First-principles data

W₆Ta₃Na₂H₁₀ [I4/mmm] by DFT (r2SCAN) → net magnetic moment μ 0.00 Bohr magnetons per atom
KRbTe [P4/nmm] by r²SCAN+rVV10 → net magnetic moment μ 0.00 Bohr magnetons per atom
Sr3Ir2O9 [Cm] by PET-OMat, harmonic (on a structure that the potential relaxed and DFT didn't) → lowest zone-center optical phonon frequency (MLIP, imaginary shown as negative) 56 cm^-1, ω_max(Γ) (MLIP, no LO-TO splitting) 733 cm^-1, lowest phonon frequency at cell-doubling wavevectors from a machine-learning potential (negative if imaginary) -26 cm^-1, most negative phonon frequency (MLIP, 0 if no imaginary modes) -26 cm^-1, MLIP maximum phonon frequency 736 cm^-1
SnCaBr₄ [P2₁/m] by r²SCAN+rVV10 → formation energy -1.53 eV atom⁻¹